DFT results

compound & space group & theory & ΔE_f [eV atom⁻¹] \\
\hline
RhIrSnTe & Pmn21 & r²SCAN+rVV10 & -0.26 \\
Nb6O & P42/mnm & DFT (r2SCAN) & -0.56 \\
NiPt2Hg2 & I4/mmm & DFT (r2SCAN) & 0.01 \\
Li2Pd4GeSi & P4/mmm & r²SCAN+rVV10 & -0.63 \\
ZnTiTeO6 & P321 & DFT (r2SCAN) & -1.96 \\
Rb2BaCr2O8 & R-3m & r²SCAN+rVV10 & -2.41 \\
Sc4HfN5 & I4/m & DFT (r2SCAN) & -2.20 \\
InGaP2 & I-42d & DFT (r2SCAN) & -0.42 \\
CuMgF6 & P-1 & r²SCAN+rVV10 & -2.23 \\
GeSi2N4 & P21/m & DFT (r2SCAN) & -0.89 \\
wurtzite-derived Zn2SbN3 & Cmc21 & HSEsol & 0.04 \\
AlZr3Ge2Te3 & P3m1 & r²SCAN+rVV10 & -0.82 \\
CsLaTe4 & P4/nbm & r²SCANh & -1.27 \\
AgVO3 & Cmcm & DFT (r2SCAN) & -1.80 \\
Ca5Sc2O8 & C2/m & DFT (r2SCAN) & -3.40 \\
TaMo4 & I4/mmm & DFT (r2SCAN) & -0.12 \\